## In<sub>4</sub>Mg<sub>3</sub>Ni<sub>2</sub> (C2/m, monoclinic)
DFT (r2SCAN) results
free-carrier plasma frequency: 5.30 eV
v<sub>F</sub>,rms: 7.36 ×10⁵ m/s
ρλ: 13.6 ×10⁻¹⁶ Ω m²
minimum unscreened plasma frequency: 4.85 eV
max. plasma freq.: 5.58 eV
electrical resistivity times electron mean free path (ρ·λ) for transport along the best axis: 12.2 ×10⁻¹⁶ Ω m²

## La2CuPN (P21/m)
DFT (r2SCAN) results
free-carrier plasma frequency: 2.31 eV
v<sub>F</sub>,rms: 3.09 ×10⁵ m/s
ρλ: 29.9 ×10⁻¹⁶ Ω m²
minimum unscreened plasma frequency: 1.58 eV
max. plasma freq.: 2.83 eV
electrical resistivity times electron mean free path (ρ·λ) for transport along the best axis: 21.5 ×10⁻¹⁶ Ω m²

## Mg<sub>3</sub>RuSc<sub>4</sub> (P4/mmm, tetragonal)
DFT (r2SCAN) results
C11: 140 GPa
C12: 19.3 GPa
C13: 47.7 GPa
C33: 67.1 GPa
C44: 55.9 GPa
C66: 21.9 GPa

## BaSn<sub>2</sub>Sr (Amm2, orthorhombic)
DFT (r2SCAN) results
ΔE<sub>f</sub>: -0.81 eV per atom

## AgBaIn<sub>2</sub>Mg<sub>4</sub> (R-3m, rhombohedral)
DFT (r2SCAN) results
unscreened intraband plasma energy: 3.74 eV
minimum unscreened plasma energy over polarizations: 2.89 eV
lowest plasmon frequency: 9.99 eV
Q<sub>LSP</sub> (−ε′/ε″) at 633 nm: 0.17
fraction of incident sunlight absorbed by an opaque specimen: 34 %
visible light transmittance of a 10 nm film: 13 %

## MgMnPdPt (I-4m2, tetragonal)
DFT (r2SCAN) results
modulus of the manganese nuclear quadrupole coupling e²Qq/h: 12.2 MHz
highest-frequency Mn NQR line: 3.67 MHz
main component V<sub>zz</sub> of the EFG tensor at Pd: 5.48 ×10²¹ V/m²
EFG asymmetry (Pd): 0.00
modulus of the palladium nuclear quadrupole coupling e²Qq/h: 87.4 MHz
highest-frequency Pd NQR line: 26.2 MHz

## Sc2HfNi4Si4 (Immm)
DFT (r2SCAN) results
lightness in the CIE L*a*b* color space: 76
colour parameter a*: -3
CIE b*: 5
metric chroma C*<sub>ab</sub>: 5

## Au<sub>4</sub>Ba<sub>3</sub>Sb<sub>4</sub> (C2/m, monoclinic)
r2SCAN+rVV10 results
C11: 103 GPa
C12: 47.6 GPa
C13: 35.2 GPa
C22: 106 GPa
C23: 33.9 GPa
C33: 79.4 GPa

## AgCu<sub>7</sub> (Cmmm, orthorhombic)
DFT (r2SCAN) results
real part of the dielectric function at 633 nm: -10
imaginary part of the dielectric function at 633 nm: 7.6

## URh5Zn2 (I4/mmm)
DFT (r2SCAN) results
main component V<sub>zz</sub> of the EFG tensor at Zn: -0.87 ×10²¹ V/m²
EFG asymmetry (Zn): 0.00
modulus of the zinc nuclear quadrupole coupling e²Qq/h: 2.57 MHz
highest-frequency Zn NQR line: 0.770 MHz

## AuCaF<sub>6</sub> (P-1, triclinic)
r2SCAN shifted to the HSE06 gap results
theoretical energy difference ΔE (absorption onset minus band gap): 0.00 eV
optical absorption edge at 10 μm⁻¹ (direct transitions only): 2.52 eV
α at 589 nm (direct transitions only): 0.00 per μm
ideal solar cell efficiency η (thickness L = 0.5 μm, direct absorption): 7.4 %

## IrSi<sub>3</sub>Sr<sub>2</sub> (Fmmm, orthorhombic)
DFT (r2SCAN) results
free-carrier plasma frequency: 3.04 eV
v<sub>F</sub>,rms: 4.72 ×10⁵ m/s
ρλ: 28.7 ×10⁻¹⁶ Ω m²
minimum unscreened plasma frequency: 0.86 eV
max. plasma freq.: 3.69 eV
electrical resistivity times electron mean free path (ρ·λ) for transport along the best axis: 19.5 ×10⁻¹⁶ Ω m²

## Mg<sub>2</sub>Pt<sub>3</sub>Sr (P6/mmm, hexagonal)
DFT (r2SCAN) results
K<sub>0</sub>: 104 GPa

## Fr<sub>2</sub>LiNbS<sub>4</sub> (P-1, triclinic)
r2SCAN+rVV10 results
main component V<sub>zz</sub> of the EFG tensor at Li: -0.055 ×10²¹ V/m²
EFG asymmetry (Li): 0.60
modulus of the lithium nuclear quadrupole coupling e²Qq/h: 0.053 MHz
highest-frequency Li NQR line: 0.028 MHz
main component V<sub>zz</sub> of the EFG tensor at Nb: 2.46 ×10²¹ V/m²
EFG asymmetry (Nb): 0.70

## Na3PtSc3O8 (R-3m)
r2SCAN shifted to the HSE06 gap results
ordinary refractive index at 589 nm: 2.05
refractive index along the c axis at 589 nm: 1.86

## Bi<sub>3</sub>InO<sub>16</sub>Ta<sub>4</sub> (P1, triclinic)
DFT (r2SCAN) results
main component V<sub>zz</sub> of the EFG tensor at In: -8.34 ×10²¹ V/m²
EFG asymmetry (In): 0.77
modulus of the indium nuclear quadrupole coupling e²Qq/h: 156 MHz
highest-frequency In NQR line: 24.6 MHz

## Pt<sub>3</sub>RhSi<sub>4</sub> (Pm, monoclinic)
DFT (r2SCAN) results
remark: metallic, and in good metals electrons carry most of the heat
Pugh ratio (K/G): 2.22
longitudinal wave speed c<sub>L</sub>: 5.33 km s⁻¹
S-wave velocity V<sub>S</sub>: 2.82 km s⁻¹
average sound speed v<sub>avg</sub>: 3.16 km s⁻¹
Debye temperature θ<sub>D</sub>: 384 K
κ<sub>ph</sub>,min: 1.0 W/(m K)

## AlOBr (Pca21)
r2SCAN+rVV10 results
a-axis hole effective mass: 0.87 m0
c-axis hole effective mass: 1.3 m0
m*<sub>h</sub>,b: 9.9 m0

## AgF<sub>3</sub>Rb (I4/mcm, tetragonal)
DFT (r2SCAN) results
4p-projected electron count per Rb site in the occupied bands: 6.0
rubidium 4p band centre (filled states only, Fermi level at zero): -9.39 eV
4d-projected electron count per Ag site in the occupied bands: 9.4
silver 4d band centre (filled states only, Fermi level at zero): -2.94 eV
2p-projected electron count per F site in the occupied bands: 5.7
fluorine 2p band centre (filled states only, Fermi level at zero): -3.83 eV

## Ge<sub>2</sub>Sb<sub>2</sub>Ti<sub>5</sub> (Cmce, orthorhombic)
DFT (r2SCAN) results
average partial charge on titanium by Bader partitioning: 1.21 e
average partial charge on germanium by Bader partitioning: -1.59 e
average partial charge on antimony by Bader partitioning: -1.44 e

## HfMn3 (P3m1)
DFT (r2SCAN) results
density of states at the Fermi energy: 0.57 per eV per atom

## O<sub>6</sub>Sr<sub>2</sub>TiZr (P4mm, tetragonal)
DFT (r2SCAN) results
ΔE<sub>f</sub>: -3.48 eV per atom

## Hf<sub>3</sub>Ti<sub>2</sub>Zn<sub>3</sub> (Immm, orthorhombic)
DFT (r2SCAN) results
C44: 25.1 GPa
C55: 85.6 GPa
C66: 83.9 GPa

## SrTh(PO4)2 (C2)
DFT (r2SCAN) results
ΔE<sub>f</sub>: -3.19 eV per atom